Al₂TeS₄ [C2/m] (on the lattice of Ga2TeS4) was studied in rVV10 (remark: without LO-TO splitting), where its top zone-centre optical mode equals 514 1/cm.
Within PET-MAD-S 1.6 (machine-learned potential), Ag₂BaAs₂ [P4/mmm] (remark: without LO-TO splitting) is found to have a top zone-centre optical mode of 150 1/cm.